DFT results

- Gd3O3N (I4132): HSE06 calculated band gap 3.0 eV
- MnBe3 (P63/mmc), (10-10) surface: r2SCAN surface energy 2.1 J/m2
- Ba<sub>2</sub>SrMgTe<sub>2</sub>S<sub>3</sub> (P2<sub>1</sub>/m, No. 11): r2SCAN+rVV10 density 4.75 g/cm³, energy above competing phases 58 meV/atom, cohesive energy 4.39 eV/atom
- RaPbDyTaO<sub>6</sub> (P2<sub>1</sub>/c, No. 14): r2SCAN bulk modulus 130 GPa
- VP<sub>4</sub> (vanadium tetraphosphide) (C2/c, No. 15): r2SCAN shear modulus 62 GPa, Young's modulus 148 GPa
- chalcopyrite CuBSe2 (I-42d): a thermal average over PBEsol's bands (fitted to HSE06's, with spin-orbit coupling) holes' conductivity mass on HSE06's bands 0.487 mₑ
- Fe<sub>3</sub>Rh (Fm-3m, No. 225): r2SCAN largest atomic moment 3.12 μB, magnetisation 2.22 T, size of the spin polarisation at Fermi level 36 %, lead of parallel spins over the best other order 231 meV per magnetic atom; vs observed: Fe0.75Rh0.25 (alloy): saturation moment per atom 2.39 μB (0 K)
- La3Al5O12 (Ia-3d): HSE06 calculated least direct gap 5.24 eV, calculated band gap with spin-orbit coupling 5.23 eV, density 5.21 g/cm³, energy above competing phases 55 meV/atom
- MgN<sub>2</sub> (R-3m, No. 166), spin-orbit: if heavy: anisotropic Eliashberg theory in r2SCAN superconducting temperature by anisotropic Eliashberg theory in r2SCAN, with any correction for spin-orbit coupling 3.5 K
- CdI2-type SiS2 (P-3m1): r2SCAN+rVV10 bulk modulus 46 GPa
- CsYP₂Se₆ (P312): r2SCAN+rVV10 calculated band gap 2.5 eV
- GaGe<sub>2</sub>As (R3m, No. 160), temperature: 300: r2SCAN+rVV10 lattice thermal conductivity in its best direction at 300 K by the Boltzmann equation in r2SCAN 41.18 W/(m K), mean lattice thermal conductivity with one isotope of each element at 300 K by the Boltzmann equation in r2SCAN 42.11 W/(m K), share of the heat-carrying phonons' scattering that is by four-phonon collisions at 300 K by the Boltzmann equation in r2SCAN 10.1 %, free path beyond which half of the heat is carried at 300 K by the Boltzmann equation in r2SCAN 199.4 nm, lattice thermal conductivity along a at 300 K by the Boltzmann equation in r2SCAN 41.18 W/(m K), lattice thermal conductivity along b at 300 K by the Boltzmann equation in r2SCAN 41.18 W/(m K)
- SrCuAsF (P4/nmm, No. 129): r2SCAN+rVV10 shear modulus 36 GPa, Young's modulus 92 GPa
- K<sub>4</sub>Ga<sub>3</sub>AlO<sub>8</sub> (Pca2<sub>1</sub>, No. 29), temperature: 300: Boltzmann equation in r2SCAN mean width of the phonons, as a share of their frequency, in r2SCAN at 300 K 10.5 %
- MgTe (magnesium telluride) (R-3m, No. 166): r2SCAN+rVV10 density 4.85 g/cm³, energy above competing phases 24 meV/atom, cohesive energy 3.16 eV/atom; vs observed: MgTe (phase not stated): density 3.86 g/cm³ (hexagonal), cohesive energy 2.86 eV per atom (heats of formation)
- MgAl<sub>3</sub>B<sub>8</sub> (P6/mmm, No. 191), NSP calculation: r2SCAN density 3.10 g/cm³, cohesive energy 5.28 eV/atom, states at Fermi level 0.085 per eV per atom
- Th2CF2 (P-3m1): r2SCAN density 9.97 g/cm³, energy above competing phases -33 meV/atom, cohesive energy 6.70 eV/atom, states at Fermi level 0.28 per eV per atom
- TlHg<sub>3</sub>Cd<sub>3</sub>SnAs<sub>3</sub>Se<sub>12</sub> (1-10) (P1, No. 1): r2SCAN+rVV10 (remark: may be polar) surface energy 0.5 J/m2
- Sn2SbTe2 (R3m): r2SCAN density 6.20 g/cm³, energy above competing phases 12 meV/atom, cohesive energy 2.92 eV/atom
- Pb4La4Ti7O24 (P3): r2SCANh calculated least direct gap 3.14 eV, calculated band gap with spin-orbit coupling 3.11 eV, density 7.34 g/cm³, energy above competing phases 36 meV/atom
- ScV<sub>2</sub>MoC<sub>3</sub>H (C2/m, No. 12): r2SCAN energy of formation -0.5 eV/atom
- Zn2InPSe2 (Imm2): r2SCAN+rVV10 volume 24 Å³/atom
- LiGaAlAsTe<sub>2</sub> (Cmc2<sub>1</sub>, No. 36): r2SCAN+rVV10 bulk modulus 42 GPa
- ZnGeSe<sub>3</sub> (C222, No. 21), wavelength: 470, thickness: 500, diameter: 20, bias: 1.2, gap: HSE06, bands: semilocal: HSE06, with r2SCAN's spin-orbit correction calculated band gap in the photodiode 1.59 eV